triclinic Nb₄TaNi₄Sb₃O₂₄ in P1 was studied in r2SCAN+U, where its cell volume per atom equals 11.3 A^3/atom.
Within r2SCAN, a (021) slab of orthorhombic Ga₃LaBaO₇ in Cmm2 (remark: may be polar) is found to have an E_surf of 1.15 J/m2.
Within r2SCAN, elpasolite BiNaCs₂F₆ is found to have an E_form of -2.86 eV per atom.
Within r2SCAN with the gap of HSE06, with independent particles, CaMg2Bi2 in P-3m1 is found to have an optical constant k of the film at 365 nm of 3.10 and a 365 nm refractive index (RI) of the film of 3.43.
Within r2SCAN, from the optical spectrum, cubic BiY₃LaTe₃ in Pm3̄m is found to have an intraband plasma frequency of 4.59 eV.
Within a calculation of the electrons' pair interaction (RPA screening on LDA's bands, with Morel-Anderson retardation), rock-salt InP in Fm-3m is found to have a Coulomb pseudopotential μ* for a phonon energy of 25 meV of 0.13.
monoclinic In₂ZnSiN₄ in Pc was studied in r2SCAN, where its bulk modulus equals 171 GPa.
hexagonal ordered MgW₀.₅Mo₀.₅N₂ in P6̄m2 was studied in r2SCAN, where its cell volume per atom equals 9.7 A^3/atom.